Calculated properties

Formula, Symmetry, System, Functional, Remark, Result, expt.
CoNiSi, "P63/mmc, no. 194", lattice parameters set to PdNiSi values, GGA-PBEsol, -, average nearest-neighbor distance 2.410 Å; average distance from the Co site to its 14 nearest neighbors 2.661 Å, -
TaPtSe4, P2/m, -, rev-vdW-DF2, doubtful: it includes the strain energy of another functional's geometry, enthalpy of formation -0.46 eV/atom, -
AlBiFe2O6, R3, -3% uniaxial strain along [0001], PET-OMat-S (machine-learned potential), -, V/N 11.3 Å³ per atom, -
Ge2Ti2Te5, "P-3m1, no. 164", -, GGA-PBE, doubtful: it includes the strain energy of another functional's geometry, enthalpy of formation -0.33 eV/atom, -
Sc2O3, R3m, -, PBEsol0, -, theoretical minimum direct band gap 5.989 eV, Sc2O3 (Ia-3): band gap = 6.0 eV (approximate)
Hf2GeNbO8, "Pmm2, no. 25", lattice parameters set to Hf2ZrNbO8 values, GGA-PBE, doubtful, N(E) within ~0.4 eV of EF 0.201 states/eV per atom, -
Pd4FePt3, "I4/mmm, no. 139", -, EAM (force field), -, lowest q = 0 optical phonon frequency ν_opt (minus sign if imaginary) 71.12 cm^-1, -
Si2CO6, "C222, no. 21", -, GGA-PBEsol, without LO-TO splitting, maximum zone-center phonon frequency (no LO-TO splitting) 1263 cm^-1, -
ScYAl2O6, P4/mmm, at 20 GPa, MACE-MPA-0 (machine-learned potential), -, V/N 9.2 Å³ per atom, -
W3MoO12, "I4mm, no. 107", [001] axis strained uniaxially by +0.8%, r²SCAN, doubtful, harmonic average of the effective mass of holes over crystal directions 1.603 m₀, -
GdV6Pb2Sn4, "P6/mmm, no. 191", -, PBE+U, -, largest atomic spin magnetic moment 6.930 Bohr magnetons, -
Sc3GaN4, "R-3m, no. 166", -, LDA (VWN), -, harmonic average of the effective mass of holes over crystal directions 0.690 m₀, -